DFT results

According to DFT (r2SCAN), Si diffusion along the Σ7 (21-30)[0001] symmetric tilt grain boundary in hcp Ru (remark: this method missed its lab check) has a migration barrier of the pair of substitutional Si and a vacancy on Ru sites (along [0001]) of 2.39 eV, a migration barrier of the pair of substitutional Si and a vacancy on Ru sites (along [4-510]) of 3.23 eV and a migration barrier of the Si interstitial or interstitialcy (along [0001]) of 1.02 eV.